Within DFT-PBEsol, a (100)-cut slab of CrRh3 (about 8 Å thick) is found to have a work function of 5.0 eV.
Within optPBE-vdW, a MgCoO3(0001) slab [R-3, no. 148] (18.0 Å film) is found to have a work function of 7.1 eV.